HISS predicts that cubic TiRhAuSn (F$\bar{4}$3m, No. 216) (at the lattice parameters of TiRhCuSn) has an electronic density of states near the Fermi level (within about 0.2 eV) of 0.427 states/eV per atom and an average electron speed at the Fermi level of 4.948 10⁵ m/s.
MS-PBEl gives tetragonal TiMn$_2$Pt (P4/mmm, No. 123) (spin-parallel state) (remark: doubtful) a volume of 14.5 Å³ per atom.
HSE06+D3(BJ) gives triclinic C$_{10}$H$_8$Br$_2$Cl$_2$N$_2$Pt (P$\bar{1}$, No. 2) (remark: without LO-TO splitting) a highest optical phonon frequency at Γ of 3244 cm-1.
r2SCAN meta-GGA predicts that monoclinic ZnInGeAs$_3$ (Cm, No. 8) (biaxially strained by +1.5% in the (001) plane) has an electronic density of states near the Fermi level (within about 0.2 eV) of 0.018 states/eV per atom, a strain energy E$_s$ of 3.797 meV atom⁻¹ and an average in-plane stress (tensile positive) of 1.657 GPa.
HSE06 hybrid DFT predicts that tetragonal CdSn$_3$O$_4$ (P4mm, No. 99) has a calculated bandgap of 0.00 eV.
PET-OMat-S (machine-learned potential) predicts that MnP-type RuP (at 4 GPa) has a volume of 13.3 Å³ per atom.
RPA@r2SCAN predicts that VNb2TiN4 (P3m1) has a formation energy from the elements of -1.19 eV atom⁻¹.
DSH gives rhombohedral Na$_2$LiWO$_3$F$_3$ (R3, No. 146) a calculated minimum direct band gap of 8.584 eV.
r2SCAN+D4 predicts that tetragonal BaSe$_2$Te (P$\bar{4}$2$_1$m, No. 113) (remark: doubtful: it includes the strain energy of another functional's geometry) has a formation energy from the elements of -1.26 eV atom⁻¹.
DFT (PBEsol) gives tetragonal Sr$_2$ZnAg$_4$Ga$_3$ (P$\bar{4}$m2, No. 115) a reflectivity at 589 nm of 75.69 %, a refractive index at 589 nm of 1.214, an extinction coefficient k at 589 nm of 3.881, a refractive index at 193 nm of 0.914 and an extinction coefficient k at 193 nm of 1.683.
r2SCAN meta-GGA predicts that rhombohedral Ge$_7$Si$_4$C$_3$ (R3m, No. 160) (biaxially strained by +2.4% in the (0001) plane) has an electronic density of states near the Fermi level (within about 0.4 eV) of 0.063 states/eV per atom, a strain energy E$_s$ of 13.08 meV atom⁻¹ and an average in-plane stress (tensile positive) of 4.974 GPa.
HSEsol predicts that ordered Cs$_{1.5}$Rb$_{0.5}$KAs (P3m1) (on the lattice of Cs3RbK2Sb2) has a calculated minimum direct band gap of 0.386 eV.
PBEsol+DMFT gives tetragonal MnFe$_2$PdPt$_2$ (P4mm, No. 99) (at the lattice parameters of MnFe$_2$PdNi$_2$) a maximum long-time d-shell magnetic moment in the paramagnetic phase of 3.547 μB and a maximum short-time (τ = 0) d-shell moment of 3.711 μB.
HSE06 hybrid DFT predicts that hexagonal ZrScGa$_4$ (P6/mmm, No. 191) has a formation energy from the elements of -0.56 eV atom⁻¹.
MACE-MPA-0 (machine-learned potential) predicts that monoclinic YNbS$_4$ (C2/c, No. 15) has a formation energy from the elements of -1.26 eV atom⁻¹.
r2SCAN+D3(BJ) predicts that Mo3S3Se2Te (P3m1) has a formation energy from the elements of -0.81 eV atom⁻¹.
MACE-MPA-0+D3(BJ) (machine-learned potential) gives monoclinic ordered CuGa$_{0.5}$Al$_{0.5}$TeSe (C2, No. 5) an arithmetic mean of the Voigt and Reuss shear moduli of 22.53 GPa, a VRH-averaged elastic modulus E of 60.07 GPa, an isotropic Poisson ratio (VRH) of 0.333, a longitudinal acoustic velocity (polycrystalline average) of 4.063 km s⁻¹, a shear sound speed (polycrystalline) of 2.032 km s⁻¹ and a θ$_D$ from elastic constants of 234.5 K.
r2SCAN meta-GGA predicts that tetragonal ordered Cd$_{0.6}$Hg$_{0.4}$S$_{0.6}$Te$_{0.4}$ (I$\bar{4}$m2, No. 119) ([001] axis strained uniaxially by +2.4%) has a volume of 29.4 Å³ per atom.
MACE-MPA-0 (machine-learned potential) predicts that tetragonal Sr$_3$AsClBr$_2$ (P4/mmm, No. 123) (biaxially strained by +0.5% in the (001) plane) has a volume of 35.1 Å³ per atom.
rev-vdW-DF2 gives monoclinic ordered SnPtS$_{1.5}$Se$_{2.5}$ (Pm, No. 6) a reflectivity at 589 nm of 46.71 %, a refractive index at 589 nm of 4.120, an extinction coefficient k at 589 nm of 2.171, a refractive index at 193 nm of 1.601 and an extinction coefficient k at 193 nm of 2.294.
HSE06 hybrid DFT predicts that cubic WGa$_{12}$ (Im$\bar{3}$, No. 204) (remark: doubtful: it includes the strain energy of another functional's geometry) has a formation energy from the elements of 0.01 eV atom⁻¹.
HSEsol gives Nb2Ru7Co (P3m1) a calculated bandgap of 0.00 eV.
MEAM (force field) predicts that tetragonal CrFe$_2$Ni$_5$ (I4/mmm, No. 139) ((001) in-plane biaxial strain of -3%, no out-of-plane cell relaxation) has a strain energy E$_s$ of 28.53 meV atom⁻¹ and an average in-plane stress (tensile positive) of -14.52 GPa.
PET-OMat-S (machine-learned potential) predicts that orthorhombic HfTaW$_2$Si$_4$ (Pmmm, No. 47) (remark: without LO-TO splitting) has a highest optical phonon frequency at Γ of 398 cm-1.